Crystal & Functional & E$_{seg}$ (bulk → site) [eV] & Shift in the Schottky barrier for electrons [eV] & Dopant-induced volume change [Å3] \\
\hline
Se-on-Si defect in atomic layer 1 (site 1, next to 4 Si atoms) of the Si/amorphous Ti$_{0.50}$Si$_{0.50}$ junction, sample 19 & r2SCAN (VASP, relaxed) & -1.15 & -0.106 & 9.05 \\